Hf10VSnSb4 [C2, monoclinic], Ta_Hf center (6-fold site), 1-in-20 replacement by PBEsol+DMFT → highest long-lived on-site d-electron moment in the paramagnetic (PM) phase 0.522 Bohr magnetons, highest instantaneous on-site magnetic moment of the d electrons 1.959 Bohr magnetons
LaMnF5 [C2/c, monoclinic], Sc_La center, 1-in-4 replacement by PBEsol+DMFT (remark: not the ground state) → highest long-lived on-site d-electron moment in the paramagnetic (PM) phase 4.914 Bohr magnetons, highest instantaneous on-site magnetic moment of the d electrons 4.922 Bohr magnetons
Mn3Al10 [P63/mmc, hexagonal] by PBEsol+DMFT → highest long-lived on-site d-electron moment in the paramagnetic (PM) phase 0.822 Bohr magnetons, highest instantaneous on-site magnetic moment of the d electrons 2.059 Bohr magnetons
Na2NiSe2 [Cmc21, orthorhombic] by PBEsol+DMFT → highest long-lived on-site d-electron moment in the paramagnetic (PM) phase 0.022 Bohr magnetons, highest instantaneous on-site magnetic moment of the d electrons 0.927 Bohr magnetons
Ag2ZnSnS4 [I-42m], Cr substituting for Ag, 10% Cr by PBEsol+DMFT → highest long-lived on-site d-electron moment in the paramagnetic (PM) phase 4.685 Bohr magnetons, highest instantaneous on-site magnetic moment of the d electrons 4.719 Bohr magnetons
Ta5VCN5 [P3m1] by PBEsol+DMFT → highest long-lived on-site d-electron moment in the paramagnetic (PM) phase 0.000 Bohr magnetons, highest instantaneous on-site magnetic moment of the d electrons 1.690 Bohr magnetons
V2W [P63/mmc] by PBEsol+DMFT → highest long-lived on-site d-electron moment in the paramagnetic (PM) phase 0.186 Bohr magnetons, highest instantaneous on-site magnetic moment of the d electrons 1.852 Bohr magnetons, quasiparticle mass enhancement 1.171
MnAl2 [Fddd, orthorhombic], Si_Al center, dopant: Si, 25% by PBEsol+DMFT (remark: doubtful: the cells may differ in a second way, such as a distortion that only some of them made, so their differences needn't come from the stated change) → highest long-lived on-site d-electron moment in the paramagnetic (PM) phase 1.324 Bohr magnetons, highest instantaneous on-site magnetic moment of the d electrons 2.308 Bohr magnetons
RuAgO3 [Pmmm], neutral Ru vacancy, 30-atom cell by PBEsol+DMFT → highest long-lived on-site d-electron moment in the paramagnetic (PM) phase 1.144 Bohr magnetons, highest instantaneous on-site magnetic moment of the d electrons 1.944 Bohr magnetons
BaLaCuO4 [I4mm, tetragonal], V_Cu^0 center, 35-atom simulation cell by PBEsol+DMFT → highest long-lived on-site d-electron moment in the paramagnetic (PM) phase 0.087 Bohr magnetons, highest instantaneous on-site magnetic moment of the d electrons 0.889 Bohr magnetons
L21 MnCo2Si, Au_Si center, 1-in-8 replacement by PBEsol+DMFT → highest long-lived on-site d-electron moment in the paramagnetic (PM) phase 3.391 Bohr magnetons, highest instantaneous on-site magnetic moment of the d electrons 3.575 Bohr magnetons
Mo3VSe3Te5 [P3m1], neutral V-on-Se antisite (site 1 of 3), 36-atom cell by PBEsol+DMFT → highest long-lived on-site d-electron moment in the paramagnetic (PM) phase 1.479 Bohr magnetons, highest instantaneous on-site magnetic moment of the d electrons 2.422 Bohr magnetons
ScVSb, (001) surface slab, slab thickness of about 13 Å, indexed in the ordered cell, Sc atoms nearest the surface replaced with Zr by PBEsol+DMFT → highest long-lived on-site d-electron moment in the paramagnetic (PM) phase 0.769 Bohr magnetons, highest instantaneous on-site magnetic moment of the d electrons 2.145 Bohr magnetons, quasiparticle mass enhancement 1.438
CoPd3 [C2/m, monoclinic] by PBEsol+DMFT → highest long-lived on-site d-electron moment in the paramagnetic (PM) phase 1.838 Bohr magnetons, highest instantaneous on-site magnetic moment of the d electrons 2.040 Bohr magnetons, quasiparticle mass enhancement 3.254
BaWFeP2(100) [I-4m2, tetragonal], slab thickness = 5.8 Å by PBEsol+DMFT → highest long-lived on-site d-electron moment in the paramagnetic (PM) phase 2.032 Bohr magnetons, highest instantaneous on-site magnetic moment of the d electrons 2.389 Bohr magnetons
B2 VRu [Pm-3m, cubic], Fe_V center, 1-in-16 replacement by PBEsol+DMFT → highest long-lived on-site d-electron moment in the paramagnetic (PM) phase 2.404 Bohr magnetons, highest instantaneous on-site magnetic moment of the d electrons 2.678 Bohr magnetons
Ti2CoAl3 [P63/mmc, hexagonal], Ru_Co center, dopant: Ru, 16.7% by PBEsol+DMFT → highest long-lived on-site d-electron moment in the paramagnetic (PM) phase 0.398 Bohr magnetons, highest instantaneous on-site magnetic moment of the d electrons 1.667 Bohr magnetons
Fe4Zn3 [I4/mmm] by PBEsol+DMFT → highest long-lived on-site d-electron moment in the paramagnetic (PM) phase 1.384 Bohr magnetons, highest instantaneous on-site magnetic moment of the d electrons 2.131 Bohr magnetons, quasiparticle mass enhancement 3.208
Hf3Mn2Pd [P4/mmm, tetragonal] by PBEsol+DMFT → highest long-lived on-site d-electron moment in the paramagnetic (PM) phase 0.261 Bohr magnetons, highest instantaneous on-site magnetic moment of the d electrons 1.798 Bohr magnetons, quasiparticle mass enhancement 1.268
WCo8 [I4/mmm, tetragonal] by PBEsol+DMFT → highest long-lived on-site d-electron moment in the paramagnetic (PM) phase 0.459 Bohr magnetons, highest instantaneous on-site magnetic moment of the d electrons 1.531 Bohr magnetons, quasiparticle mass enhancement 1.783
PdNi7 [P4/mmm, tetragonal], Au_Pd center, dopant: Au, 25% by PBEsol+DMFT → highest long-lived on-site d-electron moment in the paramagnetic (PM) phase 0.398 Bohr magnetons, highest instantaneous on-site magnetic moment of the d electrons 1.046 Bohr magnetons
trirutile NiSb2O6 by PBEsol+DMFT → highest long-lived on-site d-electron moment in the paramagnetic (PM) phase 1.871 Bohr magnetons, highest instantaneous on-site magnetic moment of the d electrons 1.908 Bohr magnetons
ErFe2Si2(100) [I4/mmm, tetragonal], slab thickness = 5.8 Å by PBEsol+DMFT → highest long-lived on-site d-electron moment in the paramagnetic (PM) phase 1.205 Bohr magnetons, highest instantaneous on-site magnetic moment of the d electrons 1.976 Bohr magnetons, quasiparticle mass enhancement 2.403
CrRh2Se4 [P-1], Mn substituting for Rh, 1 in 8 by PBEsol+DMFT → highest long-lived on-site d-electron moment in the paramagnetic (PM) phase 4.122 Bohr magnetons, highest instantaneous on-site magnetic moment of the d electrons 4.209 Bohr magnetons